ThY2Cs3S6 [C2/m, no. 12] by r²SCAN+rVV10 → volume-specific absorption cross-section σ_abs/V of a small sphere in H₂O (400–700 nm) 1.2 μm²/μm³, volume-specific absorption cross-section σ_abs/V of a small sphere in H₂O (700–1350 nm) 5.3 μm²/μm³
Zn5AuPd6 [Immm, no. 71] by r2SCAN → resistivity × MFP, worst axis 17.9 ×10⁻¹⁶ Ω m²